Simulation summary

1. potassium hexachlorostannate (K2SnCl6) (space group P21/c, monoclinic), Cs(K) defect, 1 in every 8 substituted: PBEsol energy of substitution -0.2 eV
2. Hg2ZnTe3 (space group P1), Sb substituting for Te (site 3 of 6), 1 in 12: PBEsol energy of substitution 1.0 eV
3. beta-tin nitride (space group P63/m, hexagonal), Ga(Sn) defect, 1 in every 12 substituted: PET-OMat-S (machine-learned potential) energy of substitution 0.0 eV
4. Ga4Al2P3As3 (space group P3m1, trigonal), Si(P) defect (site 3 of 3), 1 in every 9 substituted: PBEsol+D3(BJ) energy of substitution 1.8 eV
5. Bi2Sb2Se3Te3, Cl(Te) defect (site 2 of 3) in a sheet, 1 in every 6 substituted: SevenNet-0+D3(BJ) (machine-learned potential) energy of substitution -1.1 eV
6. Ta3NbC4 (space group Pm-3m, cubic), Hf(Nb) defect, 1 in every 4 substituted: PBE energy of substitution -0.8 eV
7. germanium carbide (GeC) (space group P3m1, trigonal), B(C) defect (site 4 of 5), 1 in every 20 substituted: rVV10 (remark: doubtful: it includes the strain energy of another functional's geometry) energy of substitution 0.5 eV
8. Ti3CN2 (space group P-3m1, trigonal), Sn(Ti) defect (next to 6 N), 1 in every 12 substituted: PET-MAD-S 1.6 (machine-learned potential) energy of substitution 6.1 eV
9. AuAg5 (space group P-3m1, trigonal), Li(Ag) defect (site 2 of 3), 1 in every 20 substituted: PBEsol energy of substitution -0.5 eV
10. NbWCSi (space group Pmm2, orthorhombic), Ga(Si) defect, 1 in every 8 substituted: PBEsol energy of substitution 0.4 eV
11. C15 LuFe2, Ni(Fe) defect, 1 in every 16 substituted: PBE energy of substitution -0.5 eV
12. 1T-tantalum diselenide (space group P-3m1, trigonal), In(Ta) defect, doped at 1 in 9, biaxially strained by -3% in the (0001) plane: PET-MAD-S 1.6 (machine-learned potential) (remark: doubtful: it includes the strain energy of another functional's geometry) energy of substitution 2.7 eV
13. ilmenite zinc metastannate, Bi(Sn) defect, 1 in every 8 substituted: PBEsol energy of substitution 2.6 eV
14. Li5TlIn (space group R3m, rhombohedral), Sn(Tl) defect, 1 in every 4 substituted: LDA energy of substitution -0.6 eV
15. In4TeSe2S (space group P3m1, trigonal), N(S) defect, 1 in every 4 substituted: LDA (remark: doubtful: it includes the strain energy of another functional's geometry) energy of substitution 2.4 eV
16. In6P5Sb (space group Pm, monoclinic), Pb(In) defect (site 6 of 6), 1 in every 12 substituted: PBE energy of substitution 1.2 eV
17. GaVC2 (space group P3m1, trigonal), Hg(Ga) defect (4-fold site), 1 in every 8 substituted: PW91 (remark: doubtful: it includes the strain energy of another functional's geometry) energy of substitution 1.7 eV
18. Ge7Si5 (space group P3m1, trigonal), In(Si) defect (site 1 of 5), 1 in every 15 substituted: PBEsol (remark: doubtful) energy of substitution 0.8 eV
19. η2-AlCu, Si(Al) defect (next to 5 Al and 6 Cu), 1 in every 15 substituted: PBE energy of substitution 0.8 eV
20. Mg4P2Se (space group P4/mmm, tetragonal), Bi(Mg) defect (next to 2 P and 2 Se), 1 in every 16 substituted: r2SCAN+rVV10 (remark: doubtful: it includes the strain energy of another functional's geometry) energy of substitution 0.9 eV
21. W2SSe3 (space group P3m1, trigonal), vanadium dopant on a W site (next to 3 S and 3 Se), 1 in every 8 substituted: PET-OMat-S (machine-learned potential) (remark: doubtful: it includes the strain energy of another functional's geometry) energy of substitution -0.5 eV
22. MgZnO2 (space group P-4m2, tetragonal), Ag(Mg) defect, 1 in every 8 substituted: LDA energy of substitution 6.6 eV
23. Ga3AlP2Sb2 (space group Cm, monoclinic), Se(Sb) defect (next to 2 Al and 2 Ga), 1 in every 8 substituted: r2SCAN (remark: doubtful) energy of substitution -0.5 eV
24. LiMg7 (space group P-6m2, hexagonal), Cu(Mg) defect (site 3 of 3), doped at 1 in 21, biaxially strained by +0.5% in the (0001) plane: SevenNet-0 (machine-learned potential) energy of substitution 0.2 eV